At the r2SCAN level, V4W3Al [Im-3m] shows a shear modulus of 110 GPa and a tensile modulus of 287 GPa.
According to r²SCAN+rVV10, Pd4H3 [R-3m] has a shear modulus of 41 GPa and a tensile modulus of 113 GPa.